Q: What does LDA give for tetragonal Pt₄Te₃S in I4̄2m (remark: doubtful: the cell and its end members may not have kept one structure)?
A: The energy of mixing ΔE_mix (reference states: PtS and PtTe, both in space group P42/mmc) is 76.22 meV atom⁻¹.